{"compound": "LiCa2Rh3", "space_group": "R-3m", "method": "r²SCAN", "real part of the dielectric function at 633 nm": -0.12, "imaginary part of the dielectric function at 633 nm": 14}
{"compound": "Ti4GeSiN2", "space_group": "P-6m2, hexagonal", "method": "r²SCAN", "real part of the dielectric function at 633 nm": 2.7, "imaginary part of the dielectric function at 633 nm": 21}
{"compound": "Zn2Au2Y3Si4", "space_group": "Immm, orthorhombic", "method": "r²SCAN", "real part of the dielectric function at 633 nm": 3.7, "imaginary part of the dielectric function at 633 nm": 17}
{"compound": "GaLa4Se2S", "space_group": "P2/m, monoclinic", "method": "r2SCAN+rVV10", "real part of the dielectric function at 633 nm": -0.42, "imaginary part of the dielectric function at 633 nm": 6.3}
{"compound": "RuReTa3", "space_group": "P4/mmm, tetragonal", "method": "r²SCAN", "real part of the dielectric function at 633 nm": 5.4, "imaginary part of the dielectric function at 633 nm": 31}
{"compound": "Pd8Fe", "space_group": "I4/mmm, tetragonal", "method": "r²SCAN", "real part of the dielectric function at 633 nm": -18, "imaginary part of the dielectric function at 633 nm": 23}
{"compound": "Ti4Al3", "space_group": "P6/mmm", "method": "r²SCAN", "real part of the dielectric function at 633 nm": -4.2, "imaginary part of the dielectric function at 633 nm": 21}
{"compound": "TiVGa2", "space_group": "P4/mmm", "method": "r²SCAN", "real part of the dielectric function at 633 nm": 4.6, "imaginary part of the dielectric function at 633 nm": 18}
{"compound": "CuVTi2N", "space_group": "P4/mmm, tetragonal", "method": "r²SCAN", "real part of the dielectric function at 633 nm": 5.6, "imaginary part of the dielectric function at 633 nm": 25}
{"compound": "Ru2NbY2", "space_group": "Immm, orthorhombic", "method": "r²SCAN", "real part of the dielectric function at 633 nm": -2.1, "imaginary part of the dielectric function at 633 nm": 22}
{"compound": "PdSr", "space_group": "Cmcm, orthorhombic", "method": "r²SCAN", "real part of the dielectric function at 633 nm": -1.0, "imaginary part of the dielectric function at 633 nm": 11}
{"compound": "In7Y", "space_group": "Fm-3m, cubic", "method": "r²SCAN", "real part of the dielectric function at 633 nm": -29, "imaginary part of the dielectric function at 633 nm": 20}